Computed values

DFT (PBE) run on Pd2SeTe (P-6m2, hexagonal), +2% biaxial strain parallel to (11-20) finished: average volume per atom = 20.6 Å^3/atom
r2SCAN meta-GGA run on B2 AlCo finished: average volume per atom = 11.2 Å^3/atom